Crystal & Space group & System & Method & Result \\
\hline
GaIn2P3 & I-4m2 & - & DFT (LDA) & calculated energy gap 0.8 eV \\
NbPdWZr & Immm & - & HSEsol & calculated energy gap 0.0 eV \\
BHf2Ru6 & Fm-3m & at the lattice parameters of Nb2Ru6B & r²SCAN+SOC & DOS within ~0.2 eV of E_F 1.075 states/eV per atom \\
F6GaY & Fm-3m & - & DFT-HSE06 & calculated energy gap 9.0 eV \\
MgZnO2 & Pmmn & +0.75% biaxial strain in the (100) plane & DFT (LDA) & strain-induced change in total energy 1.260 meV/atom; mean in-plane normal stress in the tension-positive convention 2.931 GPa \\
FeAu3 & Pmmn & - & PET-OMat-S (machine-learned potential) & volume per atom 17 A^3/atom \\
Br2HfI4Na2 & C2/m & - & DFT-PBEsol & average electron effective mass 1.06 m0 \\
AuC2STi4 & P-6m2 & - & DFT-PBEsol & calculated energy gap 0.0 eV \\